Computed values

* Ti-Ni compound Ti$_{4}$Ni$_{3}$ (space group No. 148): r²SCAN states at the Fermi level per eV per atom of its element (Ti 3d) 0.82, states at the Fermi level per eV per atom of its element (Ni 3d) 0.40
* C$_{3}$H$_{10}$I$_{3}$NO$_{3}$Pb (space group No. 5): r²SCAN+rVV10 gap slope with pressure -49.9 meV/GPa, computed gap slope with log volume 0.72 eV, computed least direct gap slope with log volume 1.12 eV, hydrostatic bulk modulus 14.4 GPa
* Ca-Pd-Ag compound Ca$_{5}$PdAg$_{2}$ (space group No. 55): r²SCAN nearest neighbours (Ca–Pd) 2.84 Å, nearest neighbours (Ca–Ag) 3.16 Å
* Ba-Sr-Ca compound Ba$_{6}$Sr$_{12}$Ca (space group No. 148): r²SCAN electrons per atom (filled shells, Ba 5p) 6.0, band centre from the Fermi level (filled shells, Ba 5p) -14.62 eV